Computed values

* Ta$_{0.8}$La$_{0.2}$O$_{2.3}$/4H-SiC heterojunction: dielectric-dependent PBE0 (remark: a learned potential made the glass) calculated insulator bandgap E$_g$ 5.689 eV
* amorphous Mg0.8In0.2O1.1 on 4H-SiC: dielectric-dependent PBE0 (remark: a learned potential made the glass) calculated insulator bandgap E$_g$ 4.391 eV